Ag [Fm-3m], dissolved Be / RPBE on r2SCAN geometries (remark: the same calculation in r2SCAN missed its lab check on differences between solutes) / equilibrium activation energy of diffusion by vacancies, from its most stable site: 0.87 eV
W [Im-3m], Cd dissolved / optB86b-vdW on r2SCAN geometries (remark: the same calculation in r2SCAN missed its lab check on differences between solutes) / equilibrium activation energy of diffusion by vacancies, from its most stable site: 4.56 eV
Mo [Im-3m], Ir dissolved / r2SCAN (remark: this method missed its lab check on differences between solutes) / equilibrium activation energy of diffusion by vacancies, from its most stable site: 3.79 eV
Ti [P63/mmc], dissolved Ir / RPBE on r2SCAN geometries (remark: the same calculation in r2SCAN missed its lab check on differences between solutes; this route is in doubt) / equilibrium activation energy of diffusion by vacancies, from its most stable site: 2.69 eV
Hf [P63/mmc], dissolved K / optB86b-vdW on r2SCAN geometries (remark: the same calculation in r2SCAN missed its lab check on differences between solutes) / equilibrium activation energy of diffusion by vacancies, from its most stable site: 2.92 eV
Au [Fm-3m], Na dissolved / optB86b-vdW on r2SCAN geometries (remark: the same calculation in r2SCAN missed its lab check on differences between solutes) / equilibrium activation energy of diffusion by vacancies, from its most stable site: 1.12 eV
Os [P63/mmc], dissolved Ta / RPBE on r2SCAN geometries (remark: the same calculation in r2SCAN missed its lab check on differences between solutes) / equilibrium activation energy of diffusion by vacancies, from its most stable site: 5.91 eV